First-principles data

Formula	System	Functional	Remark	Shift of the Hf 4f7/2 core-electron binding energy (CEBE) from that of Hf bonded to 4 N in an isolated Hf(NMe2)4 molecule [eV]	Initial-state Hf 4f7/2 CLS referenced to Hf bonded to 4 N in Hf(NMe2)4 vapor [eV]	Final-state relaxation contribution to the Hf 4f7/2 XPS shift relative to Hf bonded to 4 N in the gas-phase Hf(NMe2)4 molecule [eV]
amorphous HfO2 with a surface fluorine density of 6.7 nm⁻²	Hf atom (bonded to 4 N, and to F of the surface) of intact adsorbed Hf(NMe2)4, coverage 0.84 × 10¹⁴ cm⁻²	r²SCAN ΔSCF on r²SCAN+rVV10 geometries	not checked against measurements; one small patch, and a learned potential made the glass; the surface is metastable, as it has a lower form; less sure for a transition metal in a compound	1.46	2.34	-0.88